Simulation summary

1. non-crystalline InGaZnO4, In atom (bonded to 5 O and 1 H; to 6 O without the defect; 2.03 Å from the defect) at an O vacancy holding two H (charge 0; as two H on metals; the missing O was bonded to 2 In, 1 Ga and 1 Zn; nearest metals Ga at 2.1 Å, In at 2.2 Å, Zn at 2.3 Å, In at 2.5 Å and Zn at 3.2 Å): DFT (r2SCAN) (remark: such values missed their lab check, which had only other elements; a learned potential made the glass) ¹¹⁵In nuclear quadrupole coupling constant (C_Q) 160 MHz, quadrupole asymmetry parameter η 0.77